amorphous SiOₓ with x = 1.5 (modelled as Si44O66), reaction Si-Si + HCl → Si-Cl + H-Si of one molecule with one Si-Si bond, at one 2.38 Å bond picked for a low transition state, with the attacked Si bonded to 3 O and 1 Si, and the leaving Si to 2 O and 2 Si at angles of 108°, 108° and 115° to the bond, with the molecule beside it, before it reacts
functional: r²SCAN+rVV10
remark: the glass is a bond-switching model
Bader charge of the attacked Si: 2.41 e
Bader charge of the leaving Si: 1.81 e
Bader charge of the molecule's Cl: -0.35 e
Bader charge of the transferred H: 0.34 e

a-MgSiO3, reaction Si-O + HCl → Si-Cl + H-O of one molecule with one Si-O bond, at one 1.57 Å bond picked for a low transition state, with the attacked Si bonded to 4 O, and the leaving O to 1 Si and 1 Mg at an angle of 117° to the bond, before the molecule comes
functional: r²SCAN+rVV10
remark: a learned potential made the glass
Bader charge of the attacked Si: 3.21 e
Bader charge of the leaving O: -1.59 e

non-crystalline SiO2 with 1 mol of OH per 6 mol of Si (simulation cell Si36O75H6), reaction Si-O + CH3OH → Si-OCH3 + H-O of one molecule with one Si-O bond, state: pre-reaction complex, site: one bond selected for low TS energy, length: 1.63 Å, attacked Si neighbours: 4 O, leaving O neighbours: 2 Si, bond angle at leaving O: 136°
functional: r²SCAN+rVV10
remark: the glass is a bond-switching model; other bonds change too
Bader charge of the attacked Si: 3.26 e
Bader charge of the leaving O: -1.62 e
Bader charge of the molecule's O: -1.21 e
Bader charge of the transferred H: 0.64 e

amorphous SiOC (9 at.% C, no H, modeled as Si42C10O64), reaction Si-C + CH3OH → Si-OCH3 + H-C of one molecule with one Si-C bond, FS, typical bond of 1.95 Å, Si bonded to 2 O and 2 C, leaving C to 4 Si at 96°, 103° and 127° to it
functional: r²SCAN+rVV10
remark: the glass is a bond-switching model
Bader charge of the attacked Si: 3.12 e
Bader charge of the leaving C: -2.12 e
Bader charge of the molecule's O: -1.40 e
Bader charge of the transferred H: 0.11 e